At the PET-OMat-S (machine-learned potential) level, the (010) surface of Ca5LaN4 (C2/m) (3.6 Å film) shows a surface energy per unit area of 0.63 J/m².